Compound & Space group & Case & Theory & Remark & Result & experiment \\
\hline
Cd6Hg2S3Se5 & R3m & - & PET-OMAD-S (machine-learned potential) & - & lowest optical phonon at the zone centre (negative if imaginary) -79.52 cm⁻¹ & - \\
Ti4CoAlN2 & P-6m2 & -1.5% uniaxial strain parallel to [0001] & r²SCAN & - & density of states within about 0.2 eV of the Fermi level 0.710 states/eV per atom; energy relative to the unstrained cell 2.695 meV/atom; uniaxial stress, positive in tension -4.439 GPa & - \\
HfSnS4 & P2/m & - & r2SCAN+rVV10 & - & lattice constant a 5.932 Å; lattice constant b 3.636 Å; lattice constant c 6.377 Å; density 5.138 g/cm³; mean distance to the nearest neighbour 2.546 Å; β of the conventional cell 91.26 ° & - \\
ordered MgScAl0.5Ga0.5O4 & Pm & - & PET-OMat-S (machine-learned potential) & - & volume 11.3 Å³/atom & - \\
manganese(II) oxide & I-4m2 & at the lattice parameters of CoO & GGA-PBE & - & magnetic moment 0.00 μB/atom & - \\
cinnabar-type cadmium telluride & - & - & PBE+D3 & doubtful: it includes the strain energy of another functional's geometry & formation energy -0.35 eV/atom & CdTe (zincblende, F-43m): formation enthalpy -100 kJ/mol \\
La2TiScO6 & P4/mmm & - & PET-OMat-S (machine-learned potential) & - & lowest optical phonon at the zone centre (negative if imaginary) -116.7 cm⁻¹ & - \\
HfWO5 & Pmc21 & - & SevenNet-0 (machine-learned potential) & - & shear modulus (Hill average) 24.67 GPa; Young's modulus (Hill average) 54.94 GPa; Poisson's ratio (Hill average) 0.114; longitudinal speed of sound in a polycrystal 3.281 km/s; transverse speed of sound in a polycrystal 2.166 km/s; elastic Debye temperature 260.2 K & - \\
SnSi7 & P-43m & +1.5% uniaxial strain along [110], other dimensions held & PET-OMat-S (machine-learned potential) & - & energy relative to the unstrained cell 2.177 meV/atom; uniaxial stress, positive in tension 2.147 GPa & - \\
KAgBr2 & P-3m1 & P = 2 GPa & PET-OMat-S (machine-learned potential) & - & volume 28.3 Å³/atom & - \\
HfTi2N3 & C2/m & -1.5% (001) biaxial strain & GGA-PBEsol & - & longest distance from Ti to its first shell of neighbours 2.185 Å; strain normal to the (001) plane 1.025 % & - \\
ordered Mg0.5Zn0.5O & Cmmm & initial structure: Cmmm, form 1 & rigid-ion Morse (force field) & - & volume 12.4 Å³/atom & - \\